compound; case; theory; remark; areal density of contacts from the film's Ga to the electrode's N [per nm²]; shortest length of contacts from the film's Ga to the electrode's N [Å]; mean length of contacts from the film's Ga to the electrode's N [Å]; areal density of contacts from the film's Ga to the electrode's Hf [per nm²]; shortest length of contacts from the film's Ga to the electrode's Hf [Å]; mean length of contacts from the film's Ga to the electrode's Hf [Å]
short-circuited HfN(111)/GaN(0001)/HfN(111) capacitor with a wurtzite film and N-terminated electrodes; 8 cation planes thick, rock-salt HfN strained to fit the film, abrupt single-domain model, at the interface that the polarization points toward; r2SCAN+rVV10; "not checked against measurements; an electrode reconstructed"; 11.4; 1.93; 1.93; 34.2; 3.49; 3.50